DFT results

formula, space group, system, method, remark, result
monoclinic ZrO2, P21/c, "Fe on Zr's site, charge -2, spin 2, about C1 symmetry, nucleus: O with 3 Zr at 2.10 to 2.18 Å, 2.47 Å from the atom with the most spin", DD-PBE0 on HSE06 geometries, -, Fermi contact hyperfine coupling a_iso of ¹⁷O -4.83 MHz; electron–nuclear dipolar coupling constant T for ¹⁷O (A∥ = A_iso + 2T) -1.33 MHz; ¹⁷O nuclear quadrupole coupling e²Qq/h 1.30 MHz; N↑ − N↓ in the atom's Voronoi cell 0.023 electrons
monoclinic hafnium oxide, -, "Si_Hf–S_O pair, charge +1, spin 1/2, on the O site with 4 Hf at a mean 2.20 Å, about C1 symmetry, nucleus: O with 3 Hf at 2.04 to 2.14 Å, 5.04 Å from the atom with the most spin", DD-PBE0 on HSE06 geometries, this charge is never the stable one, Fermi contact hyperfine coupling a_iso of ¹⁷O -3.35 MHz; electron–nuclear dipolar coupling constant T for ¹⁷O (A∥ = A_iso + 2T) -3.18 MHz; ¹⁷O nuclear quadrupole coupling e²Qq/h 0.74 MHz; N↑ − N↓ in the atom's Voronoi cell 0.018 electrons
α-quartz GeO2, P3121, "Ti on Ge's site, charge +1, spin 1/2, about C1 symmetry, nucleus: O with 1 Ge at 1.76 Å and 1 Ti at 1.76 Å, 2.88 Å from the atom with the most spin", HSE06, "a lower, rearranged state exists", Fermi contact hyperfine coupling a_iso of ¹⁷O -2.90 MHz; electron–nuclear dipolar coupling constant T for ¹⁷O (A∥ = A_iso + 2T) -4.82 MHz; ¹⁷O nuclear quadrupole coupling e²Qq/h -4.65 MHz; η_Q 0.42; N↑ − N↓ in the atom's Voronoi cell 0.027 electrons; s-projected spin magnetization within the atom's PAW sphere 0.001 electrons
alpha-alumina, -, "La_Al–C_Al pair, charge -2, spin 1/2, about C1 symmetry, nucleus: O with 3 Al at 1.77 to 1.83 Å, 2.43 Å from the atom with the most spin", DD-PBE0 on HSE06 geometries, -, Fermi contact hyperfine coupling a_iso of ¹⁷O -50.5 MHz; electron–nuclear dipolar coupling constant T for ¹⁷O (A∥ = A_iso + 2T) -9.19 MHz; ¹⁷O nuclear quadrupole coupling e²Qq/h 3.59 MHz; N↑ − N↓ in the atom's Voronoi cell 0.056 electrons
zirconium silicate, #141, "P_Si–P_Si pair, charge +1, spin 1/2, about Cs symmetry, nucleus: O with 1 P at 1.55 Å and 2 Zr at 2.24 to 2.33 Å, 4.37 Å from the atom with the most spin, mean of 2 alike", r²SCAN on HSE06 geometries, this charge is never the stable one; in a test radical the isotropic part was over 25% off the all-electron value, Fermi contact hyperfine coupling a_iso of ¹⁷O -5.79 MHz; electron–nuclear dipolar coupling constant T for ¹⁷O (A∥ = A_iso + 2T) -0.18 MHz
beta-gallium oxide, -, "Zn_Ga–Sn_Ga pair, charge +1, spin 1/2, on the Ga site with 4 O at a mean 1.84 Å and the Ga site with 6 O at a mean 2.00 Å, about Cs symmetry, nucleus: O with 3 Ga at 1.84 to 1.92 Å, 2.78 Å from the atom with the most spin, mean of 2 alike", r²SCAN on HSE06 geometries, in a test radical the isotropic part was over 25% off the all-electron value, Fermi contact hyperfine coupling a_iso of ¹⁷O -1.96 MHz; electron–nuclear dipolar coupling constant T for ¹⁷O (A∥ = A_iso + 2T) -4.40 MHz
low quartz (silica), -, "Tc_Si defect, charge -1, spin 2, about C2 symmetry, nucleus: O with 2 Si at 1.60 to 1.62 Å, 3.54 Å from the atom with the most spin, mean of 2 alike", PBEsol on HSE06 geometries, -, Fermi contact hyperfine coupling a_iso of ¹⁷O -0.89 MHz; electron–nuclear dipolar coupling constant T for ¹⁷O (A∥ = A_iso + 2T) -0.23 MHz; ¹⁷O nuclear quadrupole coupling e²Qq/h -5.43 MHz; N↑ − N↓ in the atom's Voronoi cell 0.006 electrons
wurtzite gallium nitride, #186, "O_N–Li_Ga pair, charge 0, spin 1/2, about Cs symmetry, nucleus: O with 3 Ga at 1.95 to 1.97 Å and 1 Li at 2.01 Å, part of the defect, 3.49 Å from the atom with the most spin", HSE06, -, Fermi contact hyperfine coupling a_iso of ¹⁷O 0.00 MHz; electron–nuclear dipolar coupling constant T for ¹⁷O (A∥ = A_iso + 2T) -0.68 MHz; ¹⁷O nuclear quadrupole coupling e²Qq/h 4.20 MHz; η_Q 0.02; N↑ − N↓ in the atom's Voronoi cell 0.003 electrons; integrated p spin density inside the atomic PAW sphere 0.002 electrons